Crystal & Space group & Method & Softest optical mode frequency at q = 0 (negative if unstable) [1/cm] \\
\hline
ZrPtSi & Pnma, #62 & PBE & 75.26 \\